fluorine–nitrogen-vacancy complex in the vicinity of the Si(001)–Si3N4 interface, 2.1 Å into the amorphous Si3N4 from interface 1 by HSE06 (remark: one site in one model; includes a wider rearrangement of the stack; the defect moves or rebonds away from this site; not checked against measurements) → E_B for F relative to F_i 4.5 Å into a-Si3N4 (E_F at Si CBM, E_B > 0 bound) 4.04 eV